Simulation summary

According to DFT-PBEsol, FePtNi2N (space group P4/mmm) (remark: not the ground state) has a heat of formation of -0.12 eV/atom.
According to DFT-HSE06, AlCuMg₂S₄ (space group I-4) has a heat of formation of -1.27 eV/atom.
According to PET-OMAD-S+D3(BJ) (machine-learned potential), berndtite (tin disulfide) (space group P-3m1) has a heat of formation of -0.60 eV/atom. In the lab, SnS2 (P-3m1) shows a formation enthalpy of -148 kJ/mol (CdI2 type).
At the DFT-PBEsol level, TaVAl (space group Imma) shows a heat of formation of -0.19 eV/atom.
According to DFT-PBEsol, BaPbTe₂ (space group R3m) has a heat of formation of -1.01 eV/atom.
At the vdW-DF level, TiRuIr6 (space group P4/mmm) shows a heat of formation of -0.34 eV/atom.
At the rSCAN level, AgSe₂Y (space group Pmm2) (remark: doubtful: it includes the strain energy of another functional's geometry) shows a heat of formation of -1.33 eV/atom.
According to DFT-HSE06, AlCuW (space group P3₁12) has a heat of formation of 0.26 eV/atom.
At the PET-OMAD-S (machine-learned potential) level, C₆NbTa₂Ti₃ (space group P-3m1) shows a heat of formation of -0.86 eV/atom.
According to DFT-r2SCAN, Li₂SSnTe₂ (space group P3m1) has a heat of formation of -0.64 eV/atom.
According to MACE-MPA-0 (machine-learned potential), Mg2Sn4Se5Te (space group P3m1) has a heat of formation of -0.63 eV/atom.
At the r2SCAN+rVV10 level, ZnTlAlS3Te (space group P1) shows a heat of formation of -0.72 eV/atom.